{"formula": "Ca5Te4Se", "sg": "Immm", "case": "at 300 K", "xc": "r2SCAN+rVV10", "frequency below which phonons contribute 50% of κL in 100 nm grains [cm-1]": 65, "frequency below which phonons contribute 90% of κL in 100 nm grains [cm-1]": 99}
{"formula": "NaSnN", "sg": "P63mc", "case": "at 300 K", "xc": "r2SCAN+rVV10", "frequency below which phonons contribute 50% of κL in 100 nm grains [cm-1]": 111, "frequency below which phonons contribute 90% of κL in 100 nm grains [cm-1]": 171}
{"formula": "Ag2NiRhF8", "sg": "P2/m", "case": "at 300 K", "xc": "r2SCAN+U", "frequency below which phonons contribute 50% of κL in 100 nm grains [cm-1]": 52, "frequency below which phonons contribute 90% of κL in 100 nm grains [cm-1]": 236}
{"formula": "scandium selenide (Sc2Se3)", "sg": "#71", "case": "calculated at 600 K", "xc": "DFT-r2SCAN", "frequency below which phonons contribute 50% of κL in 100 nm grains [cm-1]": 80, "frequency below which phonons contribute 90% of κL in 100 nm grains [cm-1]": 169}